Calculated properties

low-density non-crystalline InGaZnO4 (mass density 5.24 g/cm³), O atom (neighbours Ga at 1.87 Å (which has 4 O), Zn at 1.96 Å (4 O), In at 2.04 Å (5 O)), sample 3, generated by quenching, no defect introduced, smeared by 1 eV, energy axis anchored to the peak position measured for ZnO | LAK with a full core hole on r2SCAN geometries (remark: such values missed their lab check; a learned potential made the glass) | peak energy of the O K-edge absorption (5th of 5 peaks) 545.7 eV
amorphous In-Ga-Zn oxide (In:Ga:Zn = 2:1:1), O atom (neighbours Zn at 1.89 Å (which has 4 O), Zn at 1.96 Å (4 O), In at 2.09 Å (5 O), Zn at 2.19 Å (5 O); 2.5 Å from the defect) at an O vacancy (charge +2; the missing O was bonded to 3 In and 1 Zn; nearest metals In at 2.1 Å, In at 2.4 Å, Zn at 2.5 Å, In at 2.8 Å and Zn at 3.1 Å), 1 eV broadening, energy scale calibrated to ZnO's measured peak | r2SCAN with a full core hole (remark: such values missed their lab check; a learned potential made the glass; includes a lasting rearrangement of the glass) | peak energy of the O K-edge absorption (5th of 5 peaks) 547.2 eV
amorphous Ga2O3, O atom (neighbours Ga at 1.85 Å (which has 4 O), Ga at 1.89 Å (4 O), Ga at 2.05 Å (5 O); 3.57 Å from the defect) at an O vacancy (charge 0; the missing O was bonded to 2 Ga; nearest metals Ga at 1.3 Å, Ga at 1.6 Å, Ga at 3.0 Å, Ga at 3.5 Å and Ga at 3.7 Å), 1 eV broadening, energy scale calibrated to ZnO's measured peak | r2SCAN with half a core hole (remark: such values missed their lab check; a learned potential made the glass; includes a lasting rearrangement of the glass) | peak energy of the O K-edge absorption (5th of 5 peaks) 547.3 eV
amorphous In-Ga-Zn oxide (In:Ga:Zn = 2:1:2), O atom (neighbours Ga at 1.83 Å (which has 4 O), Ga at 1.86 Å (3 O), Zn at 1.93 Å (4 O); 2.71 Å from the defect) at an O vacancy (charge 0; the missing O was bonded to 3 In and 1 Ga; nearest metals Ga at 1.8 Å, In at 2.0 Å, In at 2.4 Å, In at 2.5 Å and Ga at 3.5 Å), 1 eV broadening, energy scale calibrated to ZnO's measured peak | r2SCAN with half a core hole (remark: such values missed their lab check; a learned potential made the glass) | peak energy of the O K-edge absorption (5th of 5 peaks) 547.4 eV
a-In-Ga-O (cation ratio In:Ga = 3:1), O atom (neighbours In at 2.17 Å (which has 4 O), In at 2.20 Å (6 O), In at 2.21 Å (5 O), In at 2.42 Å (5 O); 2.63 Å from the defect) at an O vacancy (charge 0; the missing O was bonded to 3 In; nearest metals In at 1.8 Å, In at 2.2 Å, In at 2.3 Å, In at 2.8 Å and Ga at 3.8 Å), smeared by 1 eV, energy axis anchored to the peak position measured for ZnO | LAK with a full core hole on r2SCAN geometries (remark: such values missed their lab check; a learned potential made the glass) | peak energy of the O K-edge absorption (5th of 5 peaks) 544.7 eV
amorphous In2O3, O atom (neighbours In at 1.99 Å (which has 5 O), In at 2.06 Å (6 O), In at 2.11 Å (6 O)), sample 3, generated by quenching, no defect introduced, smeared by 1 eV, energy axis anchored to the peak position measured for ZnO | r2SCAN with half a core hole (remark: such values missed their lab check; a learned potential made the glass) | peak energy of the O K-edge absorption (5th of 5 peaks) 545.3 eV
a-In-Ga-O (cation ratio In:Ga = 1:1), O atom (neighbours Ga at 1.82 Å (which has 4 O), In at 2.08 Å (5 O), In at 2.15 Å (6 O)), sample 1, generated by quenching, no defect introduced, smeared by 1 eV, energy axis anchored to the peak position measured for ZnO | r2SCAN with half a core hole (remark: such values missed their lab check; a learned potential made the glass) | peak energy of the O K-edge absorption (5th of 5 peaks) 546.0 eV
amorphous In-Ga-Zn-O (In:Ga:Zn = 1:2:1), O atom (of a hydroxyl; neighbours In at 2.12 Å (which has 6 O), In at 2.31 Å (6 O); H at 0.967 Å; 0.97 Å from the defect) at interstitial H (charge +1; as a hydroxyl; nearest metals In at 2.7 Å, Ga at 2.9 Å, In at 2.9 Å, Ga at 3.2 Å and Ga at 3.3 Å), smeared by 1 eV, energy axis anchored to the peak position measured for ZnO | r2SCAN with half a core hole (remark: such values missed their lab check; a learned potential made the glass; includes a lasting rearrangement of the glass) | peak energy of the O K-edge absorption (5th of 5 peaks) 546.4 eV